Simulation summary

With r2SCAN+rVV10, we obtain for CuMn₂InSe₄ (space group I4̄2m) (at 300 K) a lattice thermal conductivity along the a axis of 5.3 W m-1 K-1, a κL along b of 5.3 W m-1 K-1 and a κL along c of 5.3 W m-1 K-1.

Calculations on BaMnSiSe₄ (space group P2₁/m) (at 300 K) with r2SCAN+rVV10 yield a lattice thermal conductivity of 0.82 W m-1 K-1, a κL (isotopically pure) of 0.83 W m-1 K-1, a phonon thermal conductivity κph in grains of size 100 nm of 0.71 W m-1 K-1, a lattice contribution to the thermal diffusivity of 0.56 mm²/s, a ρc_v of 1.47 MJ/(m³ K) and a heat-capacity-weighted mean anharmonic linewidth relative to frequency (%) of 5.6.

With DFT-r2SCAN, we obtain for AgMg2GaS4 (space group I-42m) (at 600 K) a lattice thermal conductivity along the a axis of 1.7 W m-1 K-1, a κL along b of 1.7 W m-1 K-1 and a κL along c of 1.4 W m-1 K-1.

Calculations on CdZnS2 (space group P-4m2) (at 600 K) with DFT-r2SCAN yield a lattice thermal conductivity along the a axis of 5.8 W m-1 K-1, a κL along b of 5.8 W m-1 K-1 and a κL along c of 5.4 W m-1 K-1.

Calculations on RbTlO₂ (space group R3̄m) (at 300 K) with DFT-r2SCAN yield a lattice thermal conductivity of 4.1 W m-1 K-1, a κL (isotopically pure) of 4.1 W m-1 K-1, a phonon thermal conductivity κph in grains of size 100 nm of 3.3 W m-1 K-1, a lattice contribution to the thermal diffusivity of 1.8 mm²/s, a ρc_v of 2.21 MJ/(m³ K) and a heat-capacity-weighted mean anharmonic linewidth relative to frequency (%) of 4.5.

Calculations on GaGeTe (gallium germanium telluride) (space group R3̄m) (at 600 K) with r2SCAN+rVV10 yield a lattice thermal conductivity along the a axis of 9.1 W m-1 K-1, a κL along b of 9.1 W m-1 K-1 and a κL along c of 0.94 W m-1 K-1.

With DFT-r2SCAN, we obtain for SrBi₂O₆ (space group P6₃/mcm) (at 300 K) a lattice thermal conductivity of 5.8 W m-1 K-1, a κL (isotopically pure) of 5.8 W m-1 K-1, a phonon thermal conductivity κph in grains of size 100 nm of 3.6 W m-1 K-1, a lattice contribution to the thermal diffusivity of 2.8 mm²/s, a ρc_v of 2.05 MJ/(m³ K) and a heat-capacity-weighted mean anharmonic linewidth relative to frequency (%) of 1.4.

Calculations on LiCo(SO4)F (space group P-1) (at 600 K) with r2SCAN+U yield a lattice thermal conductivity of 1.8 W m-1 K-1, a κL (isotopically pure) of 1.8 W m-1 K-1, a phonon thermal conductivity κph in grains of size 100 nm of 1.7 W m-1 K-1, a lattice contribution to the thermal diffusivity of 0.56 mm²/s, a ρc_v of 3.28 MJ/(m³ K) and a heat-capacity-weighted mean anharmonic linewidth relative to frequency (%) of 7.1.

Calculations on YCrTiO₅ (space group Pbam) (at 300 K) with r2SCAN+U yield a lattice thermal conductivity along the a axis of 3.7 W m-1 K-1, a κL along b of 6.5 W m-1 K-1 and a κL along c of 5.5 W m-1 K-1.

With DFT-r2SCAN, we obtain for ZnBe₂Te₃ (space group Cc) (at 600 K) a lattice thermal conductivity along the a axis of 8.1 W m-1 K-1, a κL along b of 7.2 W m-1 K-1 and a κL along c of 8.0 W m-1 K-1.

Calculations on Cu₂MgSiSe₃S (space group Cm) (at 600 K) with DFT-r2SCAN yield a lattice thermal conductivity along the a axis of 2.3 W m-1 K-1, a κL along b of 2.0 W m-1 K-1 and a κL along c of 2.1 W m-1 K-1.

With DFT-r2SCAN, we obtain for ordered Sn₀.₅Ge₀.₅O₂ (space group Cmmm) (at 300 K) a lattice thermal conductivity along the a axis of 35 W m-1 K-1, a κL along b of 26 W m-1 K-1 and a κL along c of 39 W m-1 K-1.

With r2SCAN+U, we obtain for CaMg6VO8 (space group P4/mmm) (at 300 K) a lattice thermal conductivity along the a axis of 20 W m-1 K-1, a κL along b of 20 W m-1 K-1 and a κL along c of 18 W m-1 K-1.

With r2SCAN+U, we obtain for Sr₃Cr₂Ge₃O₁₂ garnet (at 300 K) a lattice thermal conductivity of 8.5 W m-1 K-1, a κL (isotopically pure) of 9.3 W m-1 K-1, a phonon thermal conductivity κph in grains of size 100 nm of 4.4 W m-1 K-1, a lattice contribution to the thermal diffusivity of 3.4 mm²/s, a ρc_v of 2.51 MJ/(m³ K) and a heat-capacity-weighted mean anharmonic linewidth relative to frequency (%) of 1.0.

With DFT-r2SCAN, we obtain for LiSrC₃O₃N₃ (space group C2/c) (at 300 K) a lattice thermal conductivity of 2.0 W m-1 K-1, a κL (isotopically pure) of 2.0 W m-1 K-1, a phonon thermal conductivity κph in grains of size 100 nm of 1.7 W m-1 K-1, a lattice contribution to the thermal diffusivity of 0.97 mm²/s, a ρc_v of 2.08 MJ/(m³ K) and a heat-capacity-weighted mean anharmonic linewidth relative to frequency (%) of 2.5.

With r2SCAN+U, we obtain for Ca₂MnTa₂O₈ (space group C2/c) (at 300 K) a lattice thermal conductivity of 2.1 W m-1 K-1, a κL (isotopically pure) of 2.1 W m-1 K-1, a phonon thermal conductivity κph in grains of size 100 nm of 1.8 W m-1 K-1, a lattice contribution to the thermal diffusivity of 0.81 mm²/s, a ρc_v of 2.55 MJ/(m³ K) and a heat-capacity-weighted mean anharmonic linewidth relative to frequency (%) of 3.9.